Sr2PtAu (Fm-3m)
functional: r2SCAN+rVV10
largest principal value of the plasma frequency tensor: 5.30 eV

barium hafnium niobium oxide (Ba2HfNbO6) (Fm-3m)
functional: r2SCAN+rVV10
largest principal value of the plasma frequency tensor: 3.38 eV

Hg-Bi compound Hg5Bi2 (R-3m)
functional: r2SCAN+D4
largest principal value of the plasma frequency tensor: 6.54 eV
bulk resistivity times mean free path, ρ0λ: 13.5 10⁻¹⁶ Ω m²
best-axis ρλ product: 12.3 10⁻¹⁶ Ω m²
(ρλ)_max (worst axis): 16.9 10⁻¹⁶ Ω m²

LaY4Te6 (Cmcm)
functional: r2SCAN+rVV10
largest principal value of the plasma frequency tensor: 3.41 eV
plasma frequency anisotropy (ωp,max − ωp,min): 2.27 eV

BaSr2As (R-3m)
functional: r2SCAN+rVV10
largest principal value of the plasma frequency tensor: 1.31 eV